Simulation summary

Within r2SCAN+rVV10, BaRhAgSb2 (P4/nmm) is found to have a formation energy of -0.7 eV/atom.

Pd5AgZn4 (P4/mmm) was studied in r2SCAN meta-GGA, where its states at the Fermi level equals 0.22 per eV per atom.

C8H4Cl2N2S2 (P-1) was studied in r2SCAN+rVV10, where its volume equals 14 Å³/atom.

Zr3CN2 (P-3m1) was studied in r2SCAN meta-GGA, where its elastic constant (C11) equals 470 GPa, its elastic constant (C12) equals 133 GPa, its elastic constant (C13) equals 149 GPa, its elastic constant (C33) equals 446 GPa, its elastic constant (C44) equals 182 GPa and its elastic constant (C14) equals 21.1 GPa.